{"compound": "MgAl5", "space_group": "P2/m, monoclinic", "method": "MACE-MPA-0 (machine-learned potential)", "mean atomic volume [Å³/atom]": 17.3}